Simulation summary

According to r2SCAN+rVV10, Ag(NH₃)I (P2₁/m) has a hole mass (at 4° from the normal to the bc plane) of 0.87 m_e, a hole mass (at 4° from c) of 2.3 m_e and a hole mass (along b) of 2.3 m_e.